Formula & Space group & Case & Functional & Result \\
\hline
Ca2VWO6 & P21/c & - & r2SCAN+U & maximum on-site magnetic moment 1.99 μB; J$_s$ 0.00 T; lowest energy among non-FM spin configurations, referenced to FM -28 meV per magnetic atom \\
orthorhombic Ba$_3$ZnO$_4$ & Pmc2$_1$ & oxygen self-interstitial (O$_\text{i}$) & DFT (r2SCAN) & binding energy of an extra oxygen atom to the host lattice 0.63 eV; relaxation volume of one O interstitial 7.9 Å^3; change in total magnetization of the cell upon insertion of one O atom 0.00 μB \\
triclinic OsAs$_2$Se & P1 & - & DFT (r2SCAN) & average volume per atom 19.7 Å3/atom \\
(010)-oriented monoclinic Sr$_2$TaN$_3$ surface & C2/c & - & DFT (r2SCAN) & adsorption energy of intact H$_2$ (r²SCAN) -0.14 eV \\